crystal  space group  case  method  remark  result
Ni8Sb  I4/mmm  (001) surface, 7.2 Å film  HSE06  doubtful: the cells may be in different spin or electronic states, so their differences needn't come from the stated change  density of electronic states g(E) within roughly 0.2 eV on either side of the Fermi level 0.180 states/eV per atom; spin polarization ratio near the Fermi energy -0.90 %; highest spin moment of any atom 0.987 Bohr magnetons
ZnAlPS  -  (11-20) film, about 13 Å thick (on the ordered crystal's own axes), with N for the outermost P  sX-LDA  -  E$_{vac}$ − E$_{CBM}$ 3.6 eV
Cu4TeSe5  Pmmn  Bi substituting for Se (next to 4 Cu), 1 in 20  r2SCAN  -  energy of substitution 1.1 eV
trigonal AgAl  P3m1, trigonal  Zn on the Al site (site 1 of 3), 16.7% Zn  WC  -  density of electronic states g(E) within roughly 0.4 eV on either side of the Fermi level 0.318 states/eV per atom